Relaxed structures from a DFT study of Cu substituting for Si at the Σ5 (210)[001] symmetric tilt grain boundary in fluorite NiSi2

They can include metastable forms and reference structures, such as a clean host or a free molecule. Learned potentials proposed many of the starting structures, and made any amorphous part.

A slab (CuNi84Si167), relaxed in r2SCAN with the first 42 atoms held:
252
Lattice="10.7722 0 0 5.3861 12.0437 0 0 0 38.74" pbc="T T F"
Si 4.012 5.509 17.195
Si 6.872 5.541 17.186
Si 9.374 5.605 17.165
Si 12.158 5.59 17.237
Si 12.091 11.531 17.195
Si 6.681 11.626 17.165
Si 9.465 11.612 17.237
Si 14.951 11.562 17.186
Ni 5.518 3.776 17.561
Ni 10.69 3.77 17.592
Ni 7.997 9.792 17.592
Ni 13.597 9.798 17.561
Si 9.658 1.778 18.172
Si 6.965 7.8 18.172
Si 6.601 1.78 18.279
Si 3.908 7.803 18.279
Si 2.777 2.06 18.673
Si 10.856 8.082 18.673
Si 12.164 4.05 19.293
Si 4.039 4.059 19.288
Ni 2.717 5.968 19.281
Si 9.471 10.072 19.293
Si 12.118 10.081 19.288
Ni 10.796 11.989 19.281
Si 9.286 4.133 19.361
Si 6.593 10.155 19.361
Si 6.804 3.947 19.474
Si 14.883 9.969 19.474
Ni 10.624 0.05 19.753
Ni 7.931 6.073 19.753
Si 1.223 1.742 20.458
Si 4.324 1.721 20.476
Ni 6.716 1.801 20.549
Si 9.167 1.834 20.487
Si 12.403 7.743 20.476
Ni 4.023 7.823 20.549
Si 9.302 7.764 20.458
Si 6.474 7.856 20.487
Ni 10.736 3.636 21.116
Ni 8.043 9.658 21.116
Ni 5.267 3.76 21.173
Ni 13.346 9.782 21.173
Si 9.517 1.738 6.509
Si 6.821 7.758 6.507
Si 1.121 2.015 6.762
Si 9.196 8.041 6.765
Ni 8.137 5.953 7.137
Ni 5.444 11.973 7.137
Si 9.695 4.138 7.479
Si 6.623 4.196 7.548
Si 7.003 10.158 7.479
Si 14.7 10.218 7.548
Si 4.099 4.178 7.63
Si 12.177 10.2 7.63
Ni 12.167 4.108 7.696
Ni 9.479 10.133 7.698
Ni 8.036 2.371 8.143
Ni 5.342 8.393 8.142
Ni 2.886 2.255 8.202
Ni 10.964 8.276 8.203
Si 12.217 6.391 8.549
Si 4.139 0.371 8.55
Si 6.696 0.511 8.589
Si 4.002 6.532 8.587
Si 1.441 0.541 8.798
Si 9.408 0.557 8.764
Si 6.714 6.58 8.764
Si 9.52 6.563 8.798
Ni 5.393 4.839 9.512
Ni 10.761 4.782 9.517
Ni 8.069 10.804 9.516
Ni 13.472 10.861 9.512
Si 1.408 3.006 9.841
Si 9.488 9.028 9.842
Si 6.737 3.007 9.899
Si 9.411 2.984 9.894
Si 4.043 9.029 9.899
Si 6.718 9.006 9.894
Si 4.093 2.991 9.951
Si 12.172 9.013 9.951
Ni 5.422 1.168 10.507
Ni 13.502 7.19 10.506
Ni 10.792 1.21 10.558
Ni 8.098 7.232 10.557
Si 4.044 5.434 11.184
Si 6.76 5.442 11.184
Si 9.427 5.427 11.175
Si 12.16 5.429 11.155
Si 6.734 11.449 11.175
Si 9.467 11.451 11.155
Si 12.123 11.456 11.185
Si 14.839 11.464 11.184
Ni 8.085 3.612 11.747
Ni 5.391 9.634 11.747
Ni 2.723 3.621 11.784
Ni 10.802 9.643 11.785
Si 1.362 1.839 12.322
Si 4.071 1.803 12.291
Si 6.748 1.8 12.296
Si 9.443 1.827 12.322
Si 4.054 7.822 12.295
Si 6.749 7.849 12.322
Si 12.151 7.824 12.29
Si 9.441 7.861 12.322
Ni 2.719 0.042 12.958
Ni 8.092 0.036 12.978
Ni 5.399 6.058 12.978
Ni 10.799 6.064 12.957
Si 6.737 4.249 13.523
Si 9.454 4.26 13.517
Si 6.761 10.282 13.517
Si 14.816 10.27 13.523
Si 4.057 4.247 13.581
Si 12.136 4.255 13.565
Si 9.443 10.277 13.565
Si 12.137 10.269 13.581
Ni 5.41 2.419 14.076
Ni 10.777 2.451 14.102
Ni 13.489 8.44 14.076
Ni 8.084 8.473 14.102
Si 1.378 0.691 14.747
Si 9.429 0.666 14.745
Si 6.736 6.687 14.745
Si 9.457 6.713 14.747
Si 6.757 0.647 14.755
Si 4.04 0.672 14.778
Si 4.064 6.668 14.756
Si 12.119 6.694 14.778
Ni 8.098 4.904 15.271
Ni 5.404 10.926 15.271
Ni 2.702 4.897 15.369
Ni 10.781 10.919 15.37
Si 4.08 3.054 15.94
Si 6.773 3.056 15.856
Si 9.422 3.098 15.859
Si 4.08 9.077 15.856
Si 6.729 9.12 15.859
Si 12.159 9.075 15.94
Si 12.105 3.088 15.955
Si 9.412 9.11 15.955
Ni 2.688 1.305 16.555
Ni 8.096 1.273 16.566
Ni 5.403 7.295 16.565
Ni 10.767 7.327 16.555
Si 12.159 5.447 21.507
Si 4.002 5.647 21.484
Si 9.459 11.473 21.504
Si 12.08 11.671 21.487
Si 9.383 5.47 21.585
Si 6.691 11.493 21.586
Si 6.713 5.463 21.666
Si 14.791 11.485 21.666
Ni 2.711 1.215 22.203
Ni 10.796 7.236 22.195
Ni 8.159 1.23 22.427
Ni 5.466 7.249 22.426
Si 1.354 3.011 22.846
Si 6.719 3.003 22.786
Si 9.435 9.033 22.838
Si 14.804 9.027 22.776
Si 4.019 3.028 22.879
Si 9.464 3.026 22.936
Si 6.77 9.049 22.932
Si 12.091 9.057 22.871
Ni 8.104 4.831 23.444
Ni 2.678 4.862 23.361
Ni 5.411 10.855 23.44
Ni 10.744 10.893 23.354
Si 1.386 0.595 24.026
Si 4.028 0.616 24.018
Si 9.473 6.614 24.014
Si 12.124 6.637 24
Si 6.736 0.587 24.077
Si 9.472 0.59 24.112
Si 4.045 6.609 24.08
Si 6.779 6.61 24.111
Ni 5.384 2.387 24.646
Ni 13.468 8.418 24.628
Ni 10.847 2.391 24.699
Ni 8.161 8.413 24.683
Si 4.049 4.209 25.203
Si 6.734 4.177 25.232
Si 9.457 4.191 25.245
Si 12.173 4.213 25.223
Si 6.765 10.212 25.241
Si 9.464 10.248 25.215
Si 12.126 10.236 25.178
Si 14.819 10.199 25.226
Ni 10.819 5.996 25.783
Ni 8.095 12.024 25.817
Ni 5.389 5.972 25.88
Ni 13.468 11.99 25.869
Si 4.04 7.792 26.444
Si 6.758 7.769 26.434
Si 9.491 7.775 26.447
Si 12.155 7.799 26.428
Si 1.384 1.761 26.481
Si 4.077 1.762 26.458
Si 6.733 1.767 26.458
Si 9.435 1.75 26.452
Ni 8.084 3.545 27.014
Ni 2.756 3.576 27.02
Ni 5.402 9.564 27.009
Ni 10.83 9.614 26.982
Si 9.447 5.357 27.577
Si 12.169 5.385 27.58
Si 6.724 11.392 27.614
Si 9.467 11.397 27.591
Si 6.733 5.327 27.69
Si 4.064 5.385 27.716
Si 12.168 11.37 27.697
Si 14.815 11.35 27.668
Ni 5.419 1.136 28.234
Ni 10.757 1.119 28.204
Ni 8.12 7.109 28.153
Ni 13.472 7.196 28.199
Si 1.337 2.918 28.8
Si 9.443 2.949 28.849
Si 6.814 8.896 28.785
Si 9.444 8.932 28.775
Si 4.045 2.923 28.906
Si 12.127 8.974 28.869
Si 6.745 2.971 28.955
Si 4.093 8.96 28.966
Ni 10.811 4.744 29.237
Ni 8.109 10.735 29.253
Ni 5.375 4.733 29.433
Ni 13.501 10.74 29.465
Si 3.989 0.466 29.999
Si 6.816 0.53 30.037
Si 12.095 6.512 29.983
Si 1.241 0.334 30.142
Si 9.439 0.577 30.083
Si 6.849 6.459 30.077
Si 4.075 6.611 30.089
Si 9.346 6.404 30.197
Ni 2.562 2.204 30.545
Ni 5.599 8.282 30.513
Ni 10.695 8.258 30.52
Ni 8.162 2.36 30.622
Cu 4.828 10.617 30.878
Si 9.587 4.107 31.193
Si 12.051 4.073 31.17
Si 7.019 9.923 31.212
Si 9.425 10.107 31.172
Si 4.011 3.995 31.279
Si 12.099 10.044 31.3
Ni 2.647 5.857 31.647
Ni 10.778 11.925 31.641
Si 6.507 1.89 32.085
Si 4.12 1.73 32.246
Si 12.301 7.749 32.188

A slab (CuNi84Si167), relaxed in r2SCAN with the first 42 atoms held:
252
Lattice="10.7722 0 0 5.3861 12.0437 0 0 0 38.74" pbc="T T F"
Si 4.012 5.509 17.195
Si 6.872 5.541 17.186
Si 9.374 5.605 17.165
Si 12.158 5.59 17.237
Si 12.091 11.531 17.195
Si 6.681 11.626 17.165
Si 9.465 11.612 17.237
Si 14.951 11.562 17.186
Ni 5.518 3.776 17.561
Ni 10.69 3.77 17.592
Ni 7.997 9.792 17.592
Ni 13.597 9.798 17.561
Si 9.658 1.778 18.172
Si 6.965 7.8 18.172
Si 6.601 1.78 18.279
Si 3.908 7.803 18.279
Si 2.777 2.06 18.673
Si 10.856 8.082 18.673
Si 12.164 4.05 19.293
Si 4.039 4.059 19.288
Ni 2.717 5.968 19.281
Si 9.471 10.072 19.293
Si 12.118 10.081 19.288
Ni 10.796 11.989 19.281
Si 9.286 4.133 19.361
Si 6.593 10.155 19.361
Si 6.804 3.947 19.474
Si 14.883 9.969 19.474
Ni 10.624 0.05 19.753
Ni 7.931 6.073 19.753
Si 1.223 1.742 20.458
Si 4.324 1.721 20.476
Ni 6.716 1.801 20.549
Si 9.167 1.834 20.487
Si 12.403 7.743 20.476
Ni 4.023 7.823 20.549
Si 9.302 7.764 20.458
Si 6.474 7.856 20.487
Ni 10.736 3.636 21.116
Ni 8.043 9.658 21.116
Ni 5.267 3.76 21.173
Ni 13.346 9.782 21.173
Si 9.518 1.739 6.509
Si 6.823 7.76 6.508
Si 1.123 2.014 6.761
Si 9.199 8.038 6.763
Ni 8.137 5.953 7.137
Ni 5.444 11.974 7.137
Si 9.696 4.136 7.479
Si 6.623 4.195 7.549
Si 7.005 10.157 7.478
Si 14.702 10.217 7.548
Si 4.1 4.177 7.63
Si 12.178 10.199 7.63
Ni 12.169 4.108 7.697
Ni 9.479 10.131 7.698
Ni 8.036 2.37 8.143
Ni 5.342 8.392 8.143
Ni 2.887 2.253 8.202
Ni 10.965 8.275 8.202
Si 4.139 0.369 8.55
Si 12.218 6.39 8.549
Si 6.696 0.51 8.589
Si 4.003 6.532 8.589
Si 1.441 0.541 8.798
Si 9.408 0.557 8.765
Si 6.714 6.579 8.765
Si 9.52 6.563 8.798
Ni 5.393 4.839 9.513
Ni 10.761 4.782 9.516
Ni 8.069 10.803 9.516
Ni 13.472 10.861 9.513
Si 1.408 3.006 9.841
Si 9.488 9.028 9.841
Si 6.737 3.006 9.899
Si 9.411 2.984 9.894
Si 4.043 9.028 9.899
Si 6.718 9.005 9.894
Si 4.093 2.991 9.952
Si 12.172 9.012 9.952
Ni 5.422 1.168 10.507
Ni 13.501 7.19 10.507
Ni 10.791 1.21 10.558
Ni 8.098 7.231 10.558
Si 4.044 5.433 11.185
Si 6.76 5.442 11.185
Si 9.427 5.426 11.175
Si 12.16 5.429 11.155
Si 6.734 11.448 11.175
Si 9.467 11.451 11.155
Si 12.123 11.455 11.185
Si 14.839 11.464 11.184
Ni 8.085 3.612 11.747
Ni 5.391 9.634 11.747
Ni 2.722 3.62 11.784
Ni 10.802 9.642 11.785
Si 1.361 1.839 12.322
Si 4.071 1.802 12.291
Si 6.747 1.8 12.296
Si 9.442 1.826 12.323
Si 4.054 7.822 12.296
Si 6.749 7.848 12.323
Si 12.15 7.824 12.291
Si 9.441 7.861 12.322
Ni 2.719 0.042 12.957
Ni 8.092 0.036 12.978
Ni 5.399 6.057 12.978
Ni 10.799 6.064 12.957
Si 6.737 4.248 13.523
Si 9.454 4.26 13.517
Si 6.761 10.282 13.517
Si 14.816 10.27 13.523
Si 4.057 4.247 13.581
Si 12.136 4.255 13.565
Si 9.443 10.277 13.565
Si 12.136 10.269 13.581
Ni 5.409 2.418 14.076
Ni 10.777 2.451 14.103
Ni 13.489 8.44 14.076
Ni 8.084 8.473 14.103
Si 1.378 0.691 14.747
Si 9.429 0.665 14.745
Si 6.736 6.687 14.745
Si 9.457 6.713 14.747
Si 6.756 0.647 14.756
Si 4.039 0.672 14.778
Si 4.063 6.668 14.756
Si 12.118 6.694 14.778
Ni 8.098 4.904 15.271
Ni 5.404 10.925 15.271
Ni 2.702 4.897 15.37
Ni 10.781 10.919 15.369
Si 4.08 3.053 15.94
Si 6.773 3.056 15.856
Si 9.421 3.098 15.859
Si 4.08 9.077 15.856
Si 6.729 9.12 15.859
Si 12.159 9.075 15.94
Si 12.105 3.087 15.955
Si 9.412 9.109 15.955
Ni 2.688 1.305 16.555
Ni 8.096 1.273 16.566
Ni 5.403 7.295 16.565
Ni 10.767 7.327 16.555
Si 12.158 5.446 21.507
Si 4.001 5.647 21.484
Si 9.46 11.473 21.505
Si 12.081 11.671 21.485
Si 9.382 5.469 21.586
Si 6.691 11.494 21.584
Si 6.713 5.462 21.667
Si 14.79 11.486 21.665
Ni 2.714 1.217 22.197
Ni 10.795 7.235 22.194
Ni 8.158 1.228 22.432
Ni 5.463 7.249 22.425
Si 1.353 3.009 22.845
Si 6.719 3.003 22.787
Si 9.436 9.033 22.838
Si 14.803 9.029 22.777
Si 4.021 3.027 22.882
Si 9.463 3.027 22.936
Si 6.767 9.049 22.929
Si 12.09 9.056 22.869
Ni 8.102 4.829 23.446
Ni 2.675 4.86 23.363
Ni 5.411 10.858 23.439
Ni 10.749 10.894 23.351
Si 1.387 0.6 24.018
Si 4.035 0.62 24.009
Si 9.469 6.613 24.014
Si 12.119 6.635 24.002
Si 6.74 0.585 24.088
Si 9.469 0.588 24.122
Si 4.041 6.607 24.075
Si 6.777 6.608 24.109
Ni 13.463 8.418 24.626
Ni 5.39 2.386 24.651
Ni 10.846 2.391 24.697
Ni 8.158 8.411 24.678
Si 4.047 4.205 25.204
Si 6.737 4.175 25.238
Si 9.454 4.189 25.248
Si 12.17 4.211 25.227
Si 6.77 10.216 25.232
Si 9.463 10.248 25.208
Si 12.123 10.236 25.182
Si 14.814 10.201 25.223
Ni 10.811 5.995 25.786
Ni 8.106 12.029 25.794
Ni 5.386 5.97 25.873
Ni 13.47 11.985 25.892
Si 4.038 7.789 26.432
Si 6.752 7.771 26.431
Si 9.48 7.777 26.449
Si 12.142 7.797 26.422
Si 1.387 1.755 26.476
Si 4.087 1.757 26.464
Si 6.737 1.77 26.472
Si 9.435 1.756 26.454
Ni 8.088 3.549 27.026
Ni 2.756 3.561 27.021
Ni 5.4 9.567 26.99
Ni 10.813 9.616 26.98
Si 9.437 5.369 27.585
Si 12.164 5.374 27.579
Si 6.718 11.405 27.577
Si 9.463 11.413 27.588
Si 6.737 5.333 27.686
Si 4.063 5.367 27.699
Si 14.818 11.339 27.704
Si 12.166 11.36 27.715
Ni 10.764 1.113 28.19
Ni 8.103 7.129 28.154
Ni 13.47 7.183 28.186
Ni 5.433 1.136 28.252
Si 1.331 2.92 28.805
Si 6.797 8.935 28.792
Si 9.405 8.962 28.78
Si 4.056 2.932 28.914
Si 9.453 2.92 28.866
Si 4.093 8.942 28.901
Si 12.086 8.955 28.853
Si 6.766 2.968 28.983
Ni 10.802 4.753 29.24
Ni 8.074 10.783 29.223
Ni 5.382 4.741 29.427
Ni 13.501 10.692 29.484
Si 3.976 0.488 30.005
Si 12.057 6.546 29.975
Si 6.839 0.492 30.062
Si 9.501 0.493 30.106
Si 6.834 6.483 30.064
Si 4.096 6.617 30.057
Si 1.224 0.382 30.226
Si 9.318 6.407 30.195
Ni 5.578 8.312 30.508
Ni 10.632 8.291 30.532
Ni 2.568 2.25 30.559
Ni 8.193 2.312 30.635
Si 9.597 4.105 31.196
Si 12.064 4.128 31.167
Si 6.877 10.088 31.178
Si 9.32 10.142 31.172
Si 4.008 4.046 31.281
Cu 14.12 8.875 31.305
Si 12.031 10.044 31.294
Ni 13.43 5.948 31.631
Ni 10.76 11.926 31.642
Si 6.526 1.863 32.098
Si 12.165 7.735 32.225
Si 4.141 1.772 32.254

A slab (CuNi84Si167), relaxed in r2SCAN with the first 42 atoms held:
252
Lattice="10.7722 0 0 5.3861 12.0437 0 0 0 38.74" pbc="T T F"
Si 4.012 5.509 17.195
Si 6.872 5.541 17.186
Si 9.374 5.605 17.165
Si 12.158 5.59 17.237
Si 12.091 11.531 17.195
Si 6.681 11.626 17.165
Si 9.465 11.612 17.237
Si 14.951 11.562 17.186
Ni 5.518 3.776 17.561
Ni 10.69 3.77 17.592
Ni 7.997 9.792 17.592
Ni 13.597 9.798 17.561
Si 9.658 1.778 18.172
Si 6.965 7.8 18.172
Si 6.601 1.78 18.279
Si 3.908 7.803 18.279
Si 2.777 2.06 18.673
Si 10.856 8.082 18.673
Si 12.164 4.05 19.293
Si 4.039 4.059 19.288
Ni 2.717 5.968 19.281
Si 9.471 10.072 19.293
Si 12.118 10.081 19.288
Ni 10.796 11.989 19.281
Si 9.286 4.133 19.361
Si 6.593 10.155 19.361
Si 6.804 3.947 19.474
Si 14.883 9.969 19.474
Ni 10.624 0.05 19.753
Ni 7.931 6.073 19.753
Si 1.223 1.742 20.458
Si 4.324 1.721 20.476
Ni 6.716 1.801 20.549
Si 9.167 1.834 20.487
Si 12.403 7.743 20.476
Ni 4.023 7.823 20.549
Si 9.302 7.764 20.458
Si 6.474 7.856 20.487
Ni 10.736 3.636 21.116
Ni 8.043 9.658 21.116
Ni 5.267 3.76 21.173
Ni 13.346 9.782 21.173
Si 9.519 1.739 6.508
Si 6.82 7.759 6.506
Si 1.123 2.015 6.762
Si 9.194 8.044 6.767
Ni 8.137 5.955 7.137
Ni 5.446 11.974 7.136
Si 9.697 4.137 7.479
Si 6.624 4.196 7.549
Si 7.008 10.156 7.477
Si 14.701 10.218 7.548
Si 4.101 4.178 7.63
Si 12.177 10.2 7.631
Ni 12.168 4.107 7.696
Ni 9.482 10.134 7.698
Ni 8.037 2.371 8.143
Ni 5.342 8.393 8.142
Ni 2.887 2.255 8.202
Ni 10.965 8.275 8.203
Si 12.218 6.391 8.549
Si 4.14 0.371 8.55
Si 6.698 0.513 8.591
Si 4.003 6.533 8.588
Si 1.442 0.541 8.798
Si 9.409 0.557 8.764
Si 6.714 6.58 8.764
Si 9.521 6.563 8.798
Ni 5.394 4.84 9.513
Ni 10.762 4.782 9.517
Ni 8.07 10.804 9.516
Ni 13.472 10.862 9.512
Si 1.409 3.006 9.841
Si 9.489 9.029 9.842
Si 6.738 3.007 9.9
Si 9.413 2.984 9.895
Si 4.044 9.029 9.899
Si 6.719 9.006 9.893
Si 4.094 2.992 9.952
Si 12.173 9.013 9.952
Ni 5.423 1.169 10.507
Ni 13.502 7.191 10.507
Ni 10.792 1.21 10.558
Ni 8.099 7.232 10.558
Si 4.044 5.434 11.184
Si 6.761 5.442 11.184
Si 9.428 5.427 11.175
Si 12.161 5.43 11.155
Si 6.735 11.449 11.175
Si 9.468 11.451 11.155
Si 12.123 11.456 11.185
Si 14.84 11.464 11.184
Ni 8.085 3.612 11.748
Ni 5.392 9.634 11.747
Ni 2.723 3.621 11.785
Ni 10.803 9.643 11.785
Si 1.363 1.839 12.322
Si 4.072 1.803 12.291
Si 6.748 1.801 12.296
Si 9.443 1.827 12.323
Si 4.055 7.823 12.296
Si 6.75 7.849 12.322
Si 12.151 7.825 12.291
Si 9.441 7.862 12.322
Ni 2.72 0.042 12.957
Ni 8.093 0.036 12.978
Ni 5.4 6.058 12.978
Ni 10.799 6.064 12.957
Si 6.737 4.249 13.523
Si 9.455 4.261 13.517
Si 6.761 10.283 13.517
Si 14.816 10.27 13.523
Si 4.058 4.247 13.581
Si 12.136 4.256 13.565
Si 9.444 10.277 13.565
Si 12.137 10.269 13.581
Ni 5.41 2.418 14.077
Ni 10.777 2.452 14.102
Ni 13.489 8.44 14.076
Ni 8.084 8.473 14.102
Si 1.378 0.691 14.747
Si 9.43 0.666 14.745
Si 6.737 6.688 14.745
Si 9.458 6.713 14.747
Si 6.757 0.646 14.755
Si 4.04 0.672 14.778
Si 4.064 6.668 14.756
Si 12.119 6.694 14.778
Ni 8.098 4.904 15.271
Ni 5.405 10.926 15.271
Ni 2.702 4.897 15.369
Ni 10.781 10.919 15.37
Si 4.08 3.054 15.94
Si 6.773 3.056 15.857
Si 9.422 3.098 15.859
Si 4.08 9.078 15.856
Si 6.729 9.12 15.859
Si 12.159 9.075 15.94
Si 12.105 3.088 15.955
Si 9.412 9.109 15.955
Ni 2.688 1.305 16.555
Ni 8.096 1.273 16.565
Ni 5.403 7.295 16.565
Ni 10.767 7.327 16.555
Si 12.157 5.447 21.509
Si 4.001 5.647 21.487
Si 9.462 11.471 21.505
Si 12.082 11.67 21.486
Si 9.382 5.47 21.586
Si 6.691 11.492 21.586
Si 6.713 5.463 21.666
Si 14.791 11.485 21.664
Ni 2.717 1.215 22.193
Ni 10.794 7.235 22.196
Ni 8.157 1.229 22.424
Ni 5.462 7.249 22.425
Si 1.357 3.01 22.842
Si 6.72 3.002 22.785
Si 9.435 9.031 22.841
Si 14.799 9.025 22.782
Si 4.017 3.031 22.879
Si 9.465 3.025 22.934
Si 6.769 9.046 22.931
Si 12.093 9.052 22.876
Ni 8.104 4.83 23.443
Ni 2.673 4.865 23.366
Ni 5.41 10.852 23.438
Ni 10.75 10.889 23.359
Si 1.388 0.594 24.013
Si 4.035 0.617 24.006
Si 9.47 6.614 24.019
Si 12.116 6.638 24.009
Si 6.736 0.589 24.076
Si 9.473 0.59 24.108
Si 4.043 6.612 24.081
Si 6.777 6.61 24.108
Ni 13.46 8.414 24.644
Ni 5.386 2.39 24.651
Ni 10.854 2.386 24.689
Ni 8.155 8.407 24.685
Si 4.048 4.211 25.2
Si 6.739 4.179 25.233
Si 9.465 4.188 25.241
Si 12.162 4.216 25.227
Si 6.762 10.208 25.24
Si 9.463 10.24 25.213
Si 12.127 10.236 25.19
Si 14.816 10.199 25.226
Ni 10.808 5.999 25.793
Ni 8.104 12.022 25.788
Ni 5.392 5.977 25.871
Ni 13.473 11.998 25.866
Si 9.445 1.752 26.449
Si 6.749 7.778 26.448
Si 1.39 1.756 26.472
Si 4.071 1.761 26.453
Si 6.737 1.767 26.465
Si 4.036 7.792 26.458
Si 9.476 7.776 26.458
Si 12.152 7.786 26.455
Ni 8.103 3.546 27.002
Ni 2.743 3.571 27.009
Ni 5.393 9.568 27.005
Ni 10.82 9.601 26.99
Si 9.433 5.377 27.591
Si 12.16 5.388 27.603
Si 6.712 11.407 27.578
Si 9.46 11.401 27.581
Si 6.754 5.33 27.669
Si 4.064 5.358 27.679
Si 12.153 11.372 27.675
Si 14.826 11.361 27.678
Ni 5.413 1.136 28.235
Ni 10.775 1.128 28.197
Ni 8.099 7.136 28.18
Ni 13.483 7.172 28.229
Si 1.324 2.948 28.807
Si 6.746 8.915 28.85
Si 9.399 8.971 28.773
Si 4.04 2.926 28.892
Si 9.443 2.919 28.86
Si 6.771 2.952 28.935
Si 12.138 8.967 28.884
Si 4.088 8.968 28.973
Ni 10.783 4.763 29.243
Ni 8.063 10.769 29.21
Ni 5.41 4.721 29.394
Ni 13.491 10.755 29.41
Si 3.935 0.496 29.974
Si 4.13 6.543 30.002
Si 6.835 0.495 30.056
Si 9.481 0.495 30.109
Si 6.815 6.489 30.082
Si 12.084 6.527 30.111
Si 1.211 0.375 30.224
Si 9.331 6.419 30.232
Ni 2.546 2.241 30.541
Ni 10.638 8.311 30.492
Ni 8.166 2.328 30.627
Ni 5.513 8.297 30.643
Si 9.336 10.145 31.146
Si 9.58 4.099 31.181
Si 12.03 4.106 31.181
Si 6.887 10.098 31.172
Si 12.008 10.133 31.236
Si 4.121 3.944 31.26
Ni 2.797 5.773 31.636
Ni 10.714 11.994 31.607
Si 6.39 2.021 31.986
Cu 12.585 8.031 32.016
Si 4.05 7.577 32.214
Si 4.041 1.718 32.293
